First-principles data

When orthorhombic CsHPd (Cmcm) is calculated with r2SCAN meta-GGA, the net spin moment is 0.00 μB per atom. When orthorhombic AgCFKO3 (Ima2) is calculated with r2SCAN meta-GGA, the density is 3.70 g/cm^3, the formation energy with respect to competing phases is -29 meV atom⁻¹ and the cohesive energy (E_coh) is 4.49 eV/atom. We ran G0W0 from r2SCAN on CaSiF6 (Fm-3m) and found that its computed difference between the direct and fundamental G0W0 band gaps without excitonic effects is 0.00 eV. We ran r2SCAN meta-GGA on orthorhombic LiO4ScSn (Imma) and found that its formation energy per atom is -2.60 eV/atom.